Computed values

When Ag2Sn5 in C2/m is calculated with PBEsol, the ⟨d⟩ from the Sn site to its 12 NNs is 3.265 Å.